| crystal | symmetry | case | method | remark | isotropic hyperfine parameter a for ²⁷Al [MHz] | b(²⁷Al) = (A$_∥$ − A$_{iso}$)/2 [MHz] |
|---|---|---|---|---|---|---|
| alpha-Al$_2$O$_3$ | - | Mo dopant on an Al site, charge +2, spin 1/2, about C1 symmetry, nucleus: Al with 6 O at 1.83 to 2.00 Å, 3.58 Å from the atom with the most spin | DD-PBE0 on HSE06 geometries | the isotropic part lacks core polarization | 10.9 | 1.41 |
| wurtzite AlN | P6$_3$mc | S dopant on a N site paired with a Ga dopant on an Al site, charge 0, spin 1/2, about Cs symmetry, nucleus: Al with 4 N at 1.87 to 1.90 Å, 4.93 Å from the atom with the most spin, mean of 2 alike | PBEsol on HSE06 geometries | the isotropic part lacks core polarization | 37.0 | 0.97 |